First-principles data

- Hf5TaFe4 in P4/mmm: r2SCAN formation energy -0.07 eV per atom
- GaCuIBr3 in P1: r²SCAN+rVV10 hole mass (at 16° from [1−10]) 2.0 m_e, hole mass (at 23° from c) 4.9 m_e, hole mass (at 18° from [110]) 14 m_e